DFT results

mTASK run on orthorhombic Al3P2Sb (space group Imm2, no. 44), (010) slab, film thickness 12.1 Å finished: VBM depth below vacuum = 4.77 eV
optB86b-vdW run on Ti6CoNi2Pd3 (space group Cmmm) finished: electronic density of states near the Fermi level (within about 0.4 eV) = 1.252 states/eV per atom
r²SCAN run on cubic BaSnO3 (space group Pm-3m), Sc substituting for Ba, 25% Sc (remark: doubtful: the result may have an error that comes from the set-up or the analysis) finished: average nearest-neighbor distance at the 12-coordinate dopant site = 2.681 Å
r²SCAN run on orthorhombic Ga7PAs2Sb4 (space group Imm2, no. 44), neutral P-on-As antisite defect (site 1 of 2), periodic cell with 28 atoms finished: mean radial displacement of the defect's first coordination shell (positive outward) = -0.063 Å, largest displacement of a host atom = 0.069 Å